First-principles data

Compound & Case & Method & Remark & Arrhenius activation energy of the reaction from the adsorbed state (250 °C) [eV] & Log10 of the rate constant of the reaction from the adsorbed state in s⁻¹ (250 °C) & Log10 of the reverse rate constant in s⁻¹ (250 °C) & Log10 of the reaction probability per collision (250 °C) \\
\hline
methyl-terminated amorphous SiO$_2$ with residual OH (2.8 Si-CH$_3$ and 1.4 OH per nm²), a model of SiOCH & reaction O-H* + Ru(EtCp)2 → O-Ru(EtCp)* + EtCpH (Ru(EtCp)2 = bis(ethylcyclopentadienyl)ruthenium) at a full inhibitor layer of benzoic acid (bound by PhCOOH + OH* → C7H5O2* + H2O; 0.7 per nm²), lateral cell area 1.45 nm², under 10 Pa of gas & transition-state theory on rev-vdW-DF2//r2SCAN+rVV10 & not checked against measurements; an unconfirmed saddle; one patch of a glass that a learned potential made; the slab may have a lower form; with estimated vibrations & 2.28 & -8.8 & 8.6 & -22.6 \\